Crystal & Method & Remark & Energy change for attachment to the step from the lower terrace, relative to the terrace site [eV] \\
\hline
lone copper adatom at a close-packed step on Cu(100) whose edge has silver in every second site & r2SCAN+rVV10 & the adatom is metastable, as it's lower once it enters or rearranges the surface; the added element's arrangement is assumed & -0.511 \\